r²SCAN predicts that Bi2In8Au (C2/m) has a resistivity times mean free path along worst axis of 34.3 ×10⁻¹⁶ Ω m². r²SCAN predicts that ordered ZrTe0.5Se0.5 (P4mm) has a computed band gap of 0.00 eV. r²SCAN predicts that the 155Gd Mössbauer spectrum of Gd3AlO (Pm-3m) has an isomer shift against a source in SmPd3 (Gd) of 0.41 mm/s, a quadrupole coupling (Gd) of -4.71 mm/s, a field gradient Vzz (Gd) of -10.7 ×10²¹ V/m² and a field gradient's asymmetry (Gd) of 0.14. r2SCAN+rVV10 shifted to the HSE06 gap predicts that C8H8BrClO (P2_1/c) has an onset of direct absorption at 1 per μm of 4.66 eV, a computed onset above band gap of 0.26 eV, an onset of direct absorption at 10 per μm of 4.82 eV, a direct absorption at 589 nm of 0.00 per μm and an efficiency of an ideal solar cell 0.5 μm thick by direct absorption of 0.0 %. r²SCAN predicts that CsC2O2 (C2/m) has an elastic constant (C46) of -2.6 GPa. r²SCAN predicts that Mn6V5Nb (Cmmm) has a states at the Fermi level of 0.61 per eV per atom. r²SCAN gives Zn7Ru (Fm-3m) a volume of 13.7 Å³/atom. r2SCAN+U shifted to the HSE06 gap predicts that NiCuO2 (C2/m) has a refractive index at long wavelengths of 2.34, an electronic permittivity of 5.46, a refractive index at 589 nm of 2.46, a birefringence at long wavelengths of 0.390, a birefringence at 589 nm of 0.497 and a Abbe number of 13.